Simulation summary

* α-cristobalite SiO2(101) with 4.9 Si-CH3 per nm², etch step (*O)3Si(CH3) + HF(g) + HF(g) → (*O)3SiF + CH4(g) + HF(g) (HF replacing CH3, with a second HF as the proton's relay), 1.63 nm² cell: transition-state theory on rev-vdW-DF2//r2SCAN+rVV10 (remark: r2SCAN+rVV10 missed its lab check on barriers) decadic logarithm of the barrier-crossing rate constant in s⁻¹ from the adsorbed state at 25 °C -23.2, decadic logarithm of the barrier-crossing rate constant in s⁻¹ from the adsorbed state at 250 °C -8.4, decadic logarithm of the barrier-crossing rate constant in s⁻¹ from the adsorbed state at 600 °C -0.5
* β-Si3N4(0001) with 6.0 NH2 and 6.0 NH per nm², reaction N-H* + Sb(NMe2)3 → N-Sb(NMe2)2* + HNMe2 (first ligand exchange), 1.50 nm² cell: transition-state theory on HSE06-D3(BJ)//r2SCAN+rVV10 (remark: r2SCAN+rVV10 missed its lab check on barriers) log k (base 10, s⁻¹) referenced to the adsorbed state, T = 100 °C 0.7, log k (base 10, s⁻¹) referenced to the adsorbed state, T = 200 °C 3.1, log k (base 10, s⁻¹) referenced to the adsorbed state, T = 300 °C 4.7, log k (base 10, s⁻¹) referenced to the adsorbed state, T = 400 °C 5.8